Computed values

DFT (r2SCAN) predicts that migration of the Ir interstitial in trimolybdenum silicide (Mo$_3$Si) (Pm-3n) has a Bader charge of Ir in the lowest-energy configuration of -2.21 e, a magnetic moment of Ir in the lowest-energy state of 0 μB, a defect-induced volume change upon relaxation, lowest-energy state of 24.0 Å3, a closest Ir-Si contact in the lowest-energy structure of 2.13 Å and a closest Ir-Mo contact in the lowest-energy structure of 2.48 Å.
DFT (r2SCAN) predicts that Ir interstitial in a-Si$_2$N$_2$O (net charge +1, mean of per-cell minimum-energy sites) (remark: a learned potential made the glass; the guest binds to a flaw of the glass in some cells) has a Bader effective charge of Ir, positive for electron loss of 0.03 e and a total magnetization of 0.7 μB.
r2SCAN on r2SCAN+rVV10 geometries gives a surface Ir atom (bonded to O and 9 Ir, and to C of the adsorbate; 1.0 Å below the adsorbate-free surface's top heavy atom; one of 2 alike) beside intact adsorbed dicobalt hexacarbonyl tert-butylacetylene on p(2×2)-O/Ir(111) (0.25 ML, fcc hollow) (coverage = 0.98/nm2) (remark: at best metastable, as a reacted form is lower) a Bader atomic charge q(Ir) in the electronic ground state of 0.24 e and an Ir Bader charge (core-hole state, incl. hole charge) of 0.08 e.
DFT (r2SCAN) gives interstitial Ir in TaSi2 (P6222) a QTAIM atomic charge q(Ir) of -3.24 e, a local magnetic moment on Ir of 0 μB, a relaxation volume of 23.2 Å3, a nearest Ir–Si separation of 2.22 Å and a nearest Ir–Ta separation of 2.75 Å.
DFT (r2SCAN) gives Ir migration by the interstitial mechanism in Ti3SiC2 (P63/mmc) a Q$_B$(Ir, TS) from Bader charge analysis of -2.56 e, a magnetic moment of Ir at the transition state of 0 μB, a relaxation volume at the saddle point of 16.4 Å3, a shortest Ir–Si separation in the transition-state geometry of 2.29 Å and a shortest Ir–Ti separation in the transition-state geometry of 2.72 Å.
DFT (r2SCAN) gives Ir interstitial in a-InGaZnO$_4$ (net charge -1, mean of per-cell minimum-energy sites) (remark: a learned potential made the glass; charge or spin leaves the guest in some cells) a Bader effective charge of Ir, positive for electron loss of 0.40 e and a total magnetization of 0.7 μB.
DFT (r2SCAN) gives a single Ir interstitial in amorphous SiO$_2$ containing one OH group for every six Si atoms (net charge -1, mean of per-cell minimum-energy sites) (remark: the glass is a bond-switching model) a Bader effective charge of Ir, positive for electron loss of -0.06 e and a total magnetization of 0.0 μB.
DFT (r2SCAN) gives Ir interstitial in a-ZrSiO$_4$ (charge: 0, configurational average over supercells) (remark: a learned potential made the glass) a Q$_{Bader}$(Ir) at the initial minimum of the migration path of 0.19 e, a M$_{tot}$ (initial state of migration) of 1 μB, a d$_{min}$(Ir–X), X = any atom, migration initial state of 1.99 Å and an elastic strain energy of the glass network at the start of migration of 1.86 eV.